Calculated properties

The reaction B-O + H2S → B-SH + H-O of one molecule with one B-O bond in borophosphosilicate glass with a 3:2:14 molar ratio of boron to phosphorus to silicon (model composition Si₂₈B₆P₄O₇₅) (one representative 1.38 Å B–O bond in a 142° B–O–P linkage, with 3 O ligands on the attacked B and 1 B and 1 P on the leaving O) was studied in transition-state theory on r²SCAN+rVV10 (remark: not checked against measurements; the glass is a bond-switching model; no tunnelling or back reaction), where its decadic logarithm of the kinetic prefactor in s⁻¹ with the zero-point vibrational term at 25 °C equals 13.1, its log₁₀ of the elementary-step rate constant in s⁻¹ once the molecule has reached the bond, at 400 °C equals -2.1, its log10 per-bond rate (s⁻¹, equilibrated with 1 bar of gas, 400 °C) equals -8.9, its decadic logarithm of the kinetic prefactor in s⁻¹ with the zero-point vibrational term at 400 °C equals 12.4, its log₁₀ of the elementary-step rate constant in s⁻¹ once the molecule has reached the bond, at 900 °C equals 3.9 and its log10 per-bond rate (s⁻¹, equilibrated with 1 bar of gas, 900 °C) equals -3.0.